Calculated properties

r²SCAN run on hexagonal ordered Cs0.5Na0.5Hg2 in P6/mmm, hexagonal finished: volume = 32.7 Å³ per atom
r²SCAN run on orthorhombic YRhSn2 in Cmcm, orthorhombic finished: volume = 21.7 Å³ per atom
rev-vdW-DF2 run on α-ZrNI finished: volume = 24.3 Å³ per atom
r2SCAN+rVV10 run on tetragonal Tl5S2I in P4/mbm, tetragonal finished: net moment = 0.00 μB per atom
r2SCAN+rVV10 run on Ga2S in P-3m1 finished: energy of formation = -0.27 eV per atom
linear response in PBEsol run on hexagonal La2In2Te in P6_3/mmc, hexagonal finished: electron-phonon coupling λ = 0.10
r2SCAN+rVV10 run on Lu3BC3 in P4/mmm finished: volume = 13.7 Å³ per atom
r2SCAN+rVV10 run on trigonal Cd2SeCl2 in P-3m1, trigonal finished: density-of-states mass of the electrons = 0.85 mₑ, electron mass in the lightest direction = 0.27 mₑ, electron mass in the heaviest direction = 0.93 mₑ, electrons' distance to the next band at their edge = 3.22 eV, density-of-states mass of the holes = 4.04 mₑ, hole mass in the lightest direction = 0.86 mₑ